Simulation summary

Within r2SCAN+rVV10, MgSeO3 in P21/m is found to have a calculated density of 4.36 g/cc and a cohesive energy of 4.39 eV/atom.

Within r²SCAN, PIO4 in I-4, no. 82 is found to have a net magnetization of 0.00 μ_B/atom.

Within r2SCAN+U, CuFeInO4 in P21/m, no. 11 is found to have a largest atomic magnetic moment of 3.78 μ_B, a μ_0M_s of 0.00 T and an energetic preference for ferromagnetism over the lowest-lying alternative ordering of -74 meV per magnetic atom.

TaMn in Pm-3m, no. 221 was studied in GGA-PBEsol, where its formation energy from the elements equals -0.24 eV/atom.

Within r2SCAN+U, Fe3TiO6 in Pna21 is found to have a modulus of rigidity of 65 GPa and a modulus of elasticity in tension of 172 GPa.

Within r²SCAN, a (01-13) slab of Ba3Sn4Ge2 in P-3m1, no. 164 is found to have a surface energy per unit area of 0.49 J m⁻².

Gd2Si2O7 in Pnma, no. 62 was studied in r²SCAN, where its modulus of rigidity equals 61 GPa and its modulus of elasticity in tension equals 156 GPa.

MoSiC2 in R3m, no. 160 was studied in r²SCAN, where its V/N equals 10.3 Å3/atom.

TiW2O7 in P-1, no. 2 was studied in r2SCAN+U+rVV10, where its formation energy from the elements equals -2.46 eV/atom.

Within r²SCAN, a (110) slab of NaBaTaTcO6 in F-43m, no. 216 is found to have a surface energy per unit area of 1.39 J m⁻².

Cs3Tl2Pb4 in Immm was studied in r²SCAN, where its calculated density equals 6.75 g/cc, its energy relative to competing phases equals 35 meV per atom and its cohesive energy equals 2.20 eV/atom.

A (10-14) slab of MgNbO3 in R3c, no. 161 was studied in r²SCAN, where its surface energy per unit area equals 1.28 J m⁻².

Within GGA-PBEsol, Li10Rh2H7 in P-3m1, no. 164 is found to have a calculated density of 2.69 g/cc, an energy relative to competing phases of 30 meV per atom and a density of states at the Fermi level of 0.20 per eV per atom.

Within r²SCAN, Mg2Zr in I4/mmm, no. 139 is found to have a net magnetization of 0.00 μ_B/atom.

Ge3Sb16Se30 in P3m1, no. 156 was studied in r2SCAN+rVV10, where its net magnetization equals 0.00 μ_B/atom.

Within r²SCAN, TiCr2In in P4mm is found to have a V/N of 16.1 Å3/atom.